Computed values

Formula, Space group, Functional, Result
Ca₈AgGa₂, "C2/m, monoclinic", r²SCAN, resistivity times mean free path along worst axis 62.1 ×10⁻¹⁶ Ω m²
Hf₂TiAlN, "P4/mmm, tetragonal", r²SCAN, resistivity times mean free path along worst axis 39.8 ×10⁻¹⁶ Ω m²
Sc₃CuSi₃, "C2/m, monoclinic", r²SCAN, resistivity times mean free path along worst axis 50.6 ×10⁻¹⁶ Ω m²
MgAg2Zn4, Cm, r²SCAN, resistivity times mean free path along worst axis 16.2 ×10⁻¹⁶ Ω m²
CaZn₅Ga₇, "Imm2, orthorhombic", r²SCAN, resistivity times mean free path along worst axis 13.1 ×10⁻¹⁶ Ω m²
LaIrAl, "Pnma, orthorhombic", r²SCAN, resistivity times mean free path along worst axis 31.8 ×10⁻¹⁶ Ω m²
Sc₆Ge₂PSe₃, "C2/m, monoclinic", r²SCAN, resistivity times mean free path along worst axis 40.2 ×10⁻¹⁶ Ω m²
Ca₂Ir₂InAl₃, "Cm, monoclinic", r²SCAN, resistivity times mean free path along worst axis 39.9 ×10⁻¹⁶ Ω m²
Na₃CeCr₂Se₆, "C2/m, monoclinic", r²SCAN, resistivity times mean free path along worst axis 494 ×10⁻¹⁶ Ω m²; spin polarisation of current 100 %
Ca₂LaZn₂, "P4/mbm, tetragonal", r²SCAN, resistivity times mean free path along worst axis 22.1 ×10⁻¹⁶ Ω m²
Ca₃CuAl₃Si₂, "P6̄2m, hexagonal", r²SCAN, resistivity times mean free path along worst axis 42.9 ×10⁻¹⁶ Ω m²
La2PtGa2, C2/m, r²SCAN, resistivity times mean free path along worst axis 43.4 ×10⁻¹⁶ Ω m²
ScTaPd₆, "P4/mmm, tetragonal", r²SCAN, resistivity times mean free path along worst axis 64.2 ×10⁻¹⁶ Ω m²
Zn₅Al₃, "R3̄m, rhombohedral", r²SCAN, resistivity times mean free path along worst axis 8.36 ×10⁻¹⁶ Ω m²
Ti₂PdCu₂Zn₂, "R3̄m, rhombohedral", r²SCAN, resistivity times mean free path along worst axis 23.4 ×10⁻¹⁶ Ω m²
TaVS₄, "P2/m, monoclinic", r2SCAN+rVV10, resistivity times mean free path along worst axis 367 ×10⁻¹⁶ Ω m²
CeGa₂Al₂, "I4/mmm, tetragonal", r²SCAN, resistivity times mean free path along worst axis 14.9 ×10⁻¹⁶ Ω m²; spin polarisation of current -7 %
Mn₂PdPt, "I4/mmm, tetragonal", r²SCAN, resistivity times mean free path along worst axis 49.9 ×10⁻¹⁶ Ω m²
AgMnTeO6, P-31c, r²SCAN, resistivity times mean free path along worst axis 53.8 ×10⁻¹⁶ Ω m²; spin polarisation of current 100 %
SmRu₂CP, "Cmcm, orthorhombic", r²SCAN, resistivity times mean free path along worst axis 43.5 ×10⁻¹⁶ Ω m²
Mg₈Ir₂Zn, "C2/m, monoclinic", r²SCAN, resistivity times mean free path along worst axis 29.9 ×10⁻¹⁶ Ω m²
Nb5Zn, Cmmm, r²SCAN, resistivity times mean free path along worst axis 12.1 ×10⁻¹⁶ Ω m²
Ca₃Ta₃WN₈, "R3̄m, rhombohedral", r²SCAN, resistivity times mean free path along worst axis 31.4 ×10⁻¹⁶ Ω m²
La₅Pb₃As, "P6₃/mcm, hexagonal", r²SCAN, resistivity times mean free path along worst axis 397 ×10⁻¹⁶ Ω m²
Zr₆C₅, "P3₁12, trigonal", r²SCAN, resistivity times mean free path along worst axis 42.9 ×10⁻¹⁶ Ω m²
GaCr₃N₂, "Cmcm, orthorhombic", r²SCAN, resistivity times mean free path along worst axis 76.3 ×10⁻¹⁶ Ω m²
Ba₄In₃, "C2/c, monoclinic", r²SCAN, resistivity times mean free path along worst axis 67.3 ×10⁻¹⁶ Ω m²
Ca₂NiPd₂, "Immm, orthorhombic", r²SCAN, resistivity times mean free path along worst axis 33.2 ×10⁻¹⁶ Ω m²
Zr₂Cr₄Ge₃C₃, "C2/c, monoclinic", r²SCAN, resistivity times mean free path along worst axis 36.3 ×10⁻¹⁶ Ω m²
MgTa2Rh3, P4/mmm, r²SCAN, resistivity times mean free path along worst axis 16.2 ×10⁻¹⁶ Ω m²
BaPd₂Si₂, "C2/m, monoclinic", r²SCAN, resistivity times mean free path along worst axis 26.2 ×10⁻¹⁶ Ω m²
Mg₃In₂Al, "Cmmm, orthorhombic", r²SCAN, resistivity times mean free path along worst axis 9.05 ×10⁻¹⁶ Ω m²